Compound  Symmetry  Theory  Result
Ra2UO3N  Immm, No. 71  r²SCAN  electrons per atom (filled shells, N 2p) 4.0; band centre from the valence band top (filled shells, N 2p) -2.42 eV
FeNi2Zn  Cmmm, No. 65  r²SCAN  electrons per atom (filled shells, Fe 3d) 6.6; band centre from the Fermi level (filled shells, Fe 3d) -3.47 eV; electrons per atom (filled shells, Ni 3d) 8.9; band centre from the Fermi level (filled shells, Ni 3d) -2.28 eV; electrons per atom (filled shells, Zn 3d) 10; band centre from the Fermi level (filled shells, Zn 3d) -7.50 eV
Sc3RhN  Cmcm, No. 63  r²SCAN  electrons per atom (filled shells, Sc 3d) 1.7; band centre from the Fermi level (filled shells, Sc 3d) -2.21 eV; electrons per atom (filled shells, Rh 4d) 8.5; band centre from the Fermi level (filled shells, Rh 4d) -2.67 eV; electrons per atom (filled shells, N 2p) 4.3; band centre from the Fermi level (filled shells, N 2p) -4.00 eV
In3VF6  Pnnm, No. 58  r2SCAN+U  electrons per atom (filled shells, F 2p) 5.6; band centre from the valence band top (filled shells, F 2p) -5.32 eV
WFeCo  Imma  r²SCAN  electrons per atom (filled shells, W 5d) 5.1; band centre from the Fermi level (filled shells, W 5d) -2.70 eV; electrons per atom (filled shells, Fe 3d) 6.7; band centre from the Fermi level (filled shells, Fe 3d) -2.98 eV; electrons per atom (filled shells, Co 3d) 7.7; band centre from the Fermi level (filled shells, Co 3d) -2.86 eV
LaVSi3  P6_3/mmc, No. 194  r²SCAN  electrons per atom (filled shells, La 5d) 2.3; band centre from the Fermi level (filled shells, La 5d) -3.53 eV; electrons per atom (filled shells, La 4f) 0.3; band centre from the Fermi level (filled shells, La 4f) -1.66 eV; electrons per atom (filled shells, V 3d) 4.0; band centre from the Fermi level (filled shells, V 3d) -1.67 eV
LaPd8In2  C2/m, No. 12  r²SCAN  electrons per atom (filled shells, In 5s) 1.1; band centre from the Fermi level (filled shells, In 5s) -6.38 eV; electrons per atom (filled shells, In 5p) 2.0; band centre from the Fermi level (filled shells, In 5p) -3.61 eV
PbNp2O8  C2/m, No. 12  r²SCAN  electrons per atom (filled shells, Np 5f) 3.6; band centre from the valence band top (filled shells, Np 5f) -2.37 eV; electrons per atom (filled shells, O 2p) 4.4; band centre from the valence band top (filled shells, O 2p) -2.65 eV
HfNbAg  P4/nmm, No. 129  r²SCAN  electrons per atom (filled shells, Hf 5d) 3.0; band centre from the Fermi level (filled shells, Hf 5d) -1.84 eV; electrons per atom (filled shells, Nb 4d) 4.3; band centre from the Fermi level (filled shells, Nb 4d) -1.61 eV; electrons per atom (filled shells, Ag 4d) 9.7; band centre from the Fermi level (filled shells, Ag 4d) -5.44 eV
HfGeMoO6  P4_2nm, No. 102  r2SCAN+U  electrons per atom (filled shells, Mo 4d) 3.7; band centre from the valence band top (filled shells, Mo 4d) -3.73 eV; electrons per atom (filled shells, O 2p) 5.0; band centre from the valence band top (filled shells, O 2p) -3.79 eV
Sc3Ag2Sn4  C2/m  r²SCAN  electrons per atom (filled shells, Sc 3d) 1.8; band centre from the Fermi level (filled shells, Sc 3d) -1.64 eV; electrons per atom (filled shells, Ag 4d) 9.8; band centre from the Fermi level (filled shells, Ag 4d) -5.13 eV; electrons per atom (filled shells, Sn 5s) 1.5; band centre from the Fermi level (filled shells, Sn 5s) -7.34 eV
Y2IrGa2  C2/m, No. 12  r²SCAN  electrons per atom (filled shells, Ga 4p) 2.4; band centre from the Fermi level (filled shells, Ga 4p) -2.33 eV
K3CeNp2Te6  C2/m  r2SCAN+rVV10  electrons per atom (filled shells, K 3p) 6.0; band centre from the valence band top (filled shells, K 3p) -14.28 eV; electrons per atom (filled shells, Ce 5d) 1.8; electrons per atom (filled shells, Ce 4f) 1.2; band centre from the valence band top (filled shells, Ce 4f) -0.16 eV; electrons per atom (filled shells, Np 6d) 1.9
Ca2AgPaS5  Cmc2_1, No. 36  r2SCAN+rVV10  electrons per atom (filled shells, Ag 4d) 9.8; band centre from the valence band top (filled shells, Ag 4d) -3.30 eV; electrons per atom (filled shells, Pa 6d) 2.7; electrons per atom (filled shells, Pa 5f) 1.7; band centre from the valence band top (filled shells, Pa 5f) -1.41 eV; electrons per atom (filled shells, S 3p) 4.8
Na5TlBr6  C2/m, No. 12  r2SCAN+rVV10  electrons per atom (filled shells, Tl 6s) 1.9; band centre from the valence band top (filled shells, Tl 6s) -3.31 eV; electrons per atom (filled shells, Tl 6p) 0.9; electrons per atom (filled shells, Br 4p) 5.7; band centre from the valence band top (filled shells, Br 4p) -1.80 eV
La2YSi2  P4/mbm, No. 127  r²SCAN  electrons per atom (filled shells, La 5d) 2.2; band centre from the Fermi level (filled shells, La 5d) -1.91 eV; electrons per atom (filled shells, La 4f) 0.2; band centre from the Fermi level (filled shells, La 4f) -1.07 eV; electrons per atom (filled shells, Y 4d) 1.8; band centre from the Fermi level (filled shells, Y 4d) -1.62 eV
GdNi4P2  P4_2/mnm, No. 136  r²SCAN  electrons per atom (filled shells, Gd 5d) 2.6; electrons per atom (filled shells, Gd 4f) 7.1; band centre from the Fermi level (filled shells, Gd 4f) -4.74 eV; electrons per atom (filled shells, Ni 3d) 8.8; band centre from the Fermi level (filled shells, Ni 3d) -2.12 eV; electrons per atom (filled shells, P 3p) 3.8
Rb3SnF7  Cm, No. 8  r²SCAN  electrons per atom (filled shells, F 2p) 5.7; band centre from the valence band top (filled shells, F 2p) -1.81 eV
Ba2Zn3In4Ga  P-4m2  r²SCAN  electrons per atom (filled shells, In 5p) 2.8; band centre from the Fermi level (filled shells, In 5p) -2.34 eV; electrons per atom (filled shells, Ga 4s) 1.2; band centre from the Fermi level (filled shells, Ga 4s) -6.22 eV; electrons per atom (filled shells, Ga 4p) 2.4; band centre from the Fermi level (filled shells, Ga 4p) -2.93 eV
C  P63/mmc  r2SCAN+rVV10  electrons per atom (filled shells, C 2p) 2.9; band centre from the Fermi level (filled shells, C 2p) -7.13 eV
Ta2Ni9Zn  P4/mmm  r²SCAN  electrons per atom (filled shells, Ta 5d) 4.1; band centre from the Fermi level (filled shells, Ta 5d) -4.07 eV; electrons per atom (filled shells, Ni 3d) 8.9; band centre from the Fermi level (filled shells, Ni 3d) -2.55 eV; electrons per atom (filled shells, Zn 3d) 10; band centre from the Fermi level (filled shells, Zn 3d) -7.53 eV
BaSi7P10  P1, No. 1  r²SCAN  electrons per atom (filled shells, Ba 5p) 6.0; band centre from the valence band top (filled shells, Ba 5p) -13.07 eV; electrons per atom (filled shells, Si 3p) 2.5; electrons per atom (filled shells, P 3p) 3.8; band centre from the valence band top (filled shells, P 3p) -3.20 eV
YCu4In8  I4/mmm, No. 139  r²SCAN  electrons per atom (filled shells, Y 4d) 2.3; band centre from the Fermi level (filled shells, Y 4d) -2.41 eV; electrons per atom (filled shells, Cu 3d) 9.7; band centre from the Fermi level (filled shells, Cu 3d) -3.56 eV; electrons per atom (filled shells, In 5s) 1.1; band centre from the Fermi level (filled shells, In 5s) -6.05 eV
CaZrNi2  P4/mmm  r²SCAN  electrons per atom (filled shells, Zr 4d) 3.3; band centre from the Fermi level (filled shells, Zr 4d) -2.49 eV; electrons per atom (filled shells, Ni 3d) 8.9; band centre from the Fermi level (filled shells, Ni 3d) -1.86 eV
KRhH2F8  P-1, No. 2  r2SCAN+rVV10  electrons per atom (filled shells, K 3p) 6.0; band centre from the valence band top (filled shells, K 3p) -10.53 eV; electrons per atom (filled shells, Rh 4d) 6.3; band centre from the valence band top (filled shells, Rh 4d) -4.64 eV; electrons per atom (filled shells, H 1s) 0.2; band centre from the valence band top (filled shells, H 1s) -6.85 eV
K2PtPaO6  Fm-3m  r²SCAN  electrons per atom (filled shells, Pa 5f) 1.6; band centre from the Fermi level (filled shells, Pa 5f) -2.22 eV; electrons per atom (filled shells, O 2p) 4.8; band centre from the Fermi level (filled shells, O 2p) -2.55 eV
Ti4Al3  P6/mmm, No. 191  r²SCAN  electrons per atom (filled shells, Ti 3d) 2.9; band centre from the Fermi level (filled shells, Ti 3d) -1.16 eV; electrons per atom (filled shells, Al 3p) 2.6; band centre from the Fermi level (filled shells, Al 3p) -3.15 eV
RbK(NO3)2  C2/c  r²SCAN  electrons per atom (filled shells, O 2p) 4.5; band centre from the valence band top (filled shells, O 2p) -3.02 eV
Ti2Al3  P4/m  r²SCAN  electrons per atom (filled shells, Ti 3d) 3.0; band centre from the Fermi level (filled shells, Ti 3d) -1.47 eV; electrons per atom (filled shells, Al 3p) 2.3; band centre from the Fermi level (filled shells, Al 3p) -3.31 eV
Rb5GdO4  Pmmn  r2SCAN+rVV10  electrons per atom (filled shells, Rb 4p) 6.0; band centre from the valence band top (filled shells, Rb 4p) -10.63 eV; electrons per atom (filled shells, Gd 5d) 1.5; band centre from the valence band top (filled shells, Gd 5d) -1.09 eV; electrons per atom (filled shells, Gd 4f) 7.1; band centre from the valence band top (filled shells, Gd 4f) -1.84 eV
ScRhSn2  Cmcm, No. 63  r²SCAN  electrons per atom (filled shells, Sn 5p) 2.8; band centre from the Fermi level (filled shells, Sn 5p) -3.69 eV
TaTe5  Cmcm, No. 63  r2SCAN+rVV10  electrons per atom (filled shells, Ta 5d) 4.1; band centre from the Fermi level (filled shells, Ta 5d) -3.30 eV; electrons per atom (filled shells, Te 5s) 1.9; band centre from the Fermi level (filled shells, Te 5s) -11.85 eV; electrons per atom (filled shells, Te 5p) 4.1; band centre from the Fermi level (filled shells, Te 5p) -3.63 eV